Calculated properties

When Cd1 Mg2 O3 [Immm, no. 71] is calculated with r2SCAN+rVV10 (remark: or more), the minimum energy separation to the next conduction band for states near the CBM is 5.00 eV and the splitting between the lowest and next conduction bands at the conduction band minimum is 5.00 eV.